Q: What does r2SCAN+U and HSE06 give for Na2Li3FeO4 (Pnnm)?
A: The wavenumber of the most intense infrared band is 656 1/cm, the intensity of the strongest IR band is 769 km/mol, the sum of IR intensities is 4330 km/mol and the maximum polar-mode LO frequency ω$_{LO}$ is 779 1/cm.

Task: estimate the r2SCAN and HSE06 result for lacunar spinel AlMo$_4$S$_8$ (F-43m).
Answer: wavenumber of the most intense infrared band 437 1/cm, intensity of the strongest IR band 977 km/mol, sum of IR intensities 1527 km/mol and maximum polar-mode LO frequency ω$_{LO}$ 469 1/cm

Q: What does r2SCAN meta-GGA give for LiCaSb (Pnma)?
A: The wavenumber of the most intense infrared band is 151 1/cm, the intensity of the strongest IR band is 233 km/mol, the sum of IR intensities is 910 km/mol and the maximum polar-mode LO frequency ω$_{LO}$ is 361 1/cm.

Q: What does r2SCAN meta-GGA give for Pb2O(SO4) (C2/m)?
A: The wavenumber of the most intense infrared band is 1091 1/cm, the intensity of the strongest IR band is 1541 km/mol, the sum of IR intensities is 6453 km/mol and the maximum polar-mode LO frequency ω$_{LO}$ is 1167 1/cm.

Q: What does r2SCAN meta-GGA give for Na$_2$SbF$_5$ (sodium pentafluoroantimonate(III)) (P2$_1$2$_1$2$_1$)?
A: The wavenumber of the most intense infrared band is 361 1/cm, the intensity of the strongest IR band is 273 km/mol, the sum of IR intensities is 1746 km/mol and the maximum polar-mode LO frequency ω$_{LO}$ is 533 1/cm.

Task: estimate the r2SCAN meta-GGA result for AgLaOSe (P4/nmm).
Answer: wavenumber of the most intense infrared band 288 1/cm, intensity of the strongest IR band 1449 km/mol, sum of IR intensities 2732 km/mol and maximum polar-mode LO frequency ω$_{LO}$ 524 1/cm

Q: What does r2SCAN meta-GGA give for Ca$_2$Ga$_2$H$_2$O$_8$Si (I-42m)?
A: The wavenumber of the most intense infrared band is 745 1/cm, the intensity of the strongest IR band is 1223 km/mol, the sum of IR intensities is 8513 km/mol and the maximum polar-mode LO frequency ω$_{LO}$ is 3829 1/cm.

Task: estimate the r2SCAN meta-GGA result for zinc-blende gallium(III) nitride.
Answer: wavenumber of the most intense infrared band 546 1/cm, intensity of the strongest IR band 1792 km/mol, sum of IR intensities 1792 km/mol and maximum polar-mode LO frequency ω$_{LO}$ 734 1/cm
In experiments on GaN (F-43m), the zone-centre LO phonon is 741 cm⁻¹ (zincblende, 300 K, Raman scattering).

Q: What does r2SCAN meta-GGA give for CaGeO$_6$Se (P312)?
A: The wavenumber of the most intense infrared band is 526 1/cm, the intensity of the strongest IR band is 2765 km/mol, the sum of IR intensities is 5805 km/mol and the maximum polar-mode LO frequency ω$_{LO}$ is 769 1/cm.

Task: estimate the r2SCAN+rVV10 and r2SCAN result for Rb2AgBr3 (Pnma).
Answer: wavenumber of the most intense infrared band 99 1/cm, intensity of the strongest IR band 59.3 km/mol, sum of IR intensities 286 km/mol and maximum polar-mode LO frequency ω$_{LO}$ 150 1/cm

Task: estimate the r2SCAN meta-GGA result for PdSnZr (F-43m).
Answer: wavenumber of the most intense infrared band 195 1/cm, intensity of the strongest IR band 572 km/mol, sum of IR intensities 583 km/mol and maximum polar-mode LO frequency ω$_{LO}$ 215 1/cm

Q: What does r2SCAN meta-GGA give for Nd3Si2S8Br (C2/c)?
A: The wavenumber of the most intense infrared band is 550 1/cm, the intensity of the strongest IR band is 765 km/mol, the sum of IR intensities is 5763 km/mol and the maximum polar-mode LO frequency ω$_{LO}$ is 579 1/cm.

Q: What does r2SCAN+U and HSE06 give for Ba$_2$LaO$_6$W (C2/m)?
A: The wavenumber of the most intense infrared band is 514 1/cm, the intensity of the strongest IR band is 2067 km/mol, the sum of IR intensities is 11855 km/mol and the maximum polar-mode LO frequency ω$_{LO}$ is 709 1/cm.

Q: What does r2SCAN meta-GGA give for PdF$_4$ (palladium tetrafluoride) (Fdd2)?
A: The wavenumber of the most intense infrared band is 542 1/cm, the intensity of the strongest IR band is 308 km/mol, the sum of IR intensities is 900 km/mol and the maximum polar-mode LO frequency ω$_{LO}$ is 687 1/cm.

Q: What does r2SCAN meta-GGA give for B$_4$C (boron carbide) (Cm)?
A: The wavenumber of the most intense infrared band is 1620 1/cm, the intensity of the strongest IR band is 482 km/mol, the sum of IR intensities is 1564 km/mol and the maximum polar-mode LO frequency ω$_{LO}$ is 1651 1/cm.

Task: estimate the r2SCAN+U and HSE06 result for AgCoF$_6$Rh (P312).
Answer: wavenumber of the most intense infrared band 482 1/cm, intensity of the strongest IR band 743 km/mol, sum of IR intensities 1805 km/mol and maximum polar-mode LO frequency ω$_{LO}$ 557 1/cm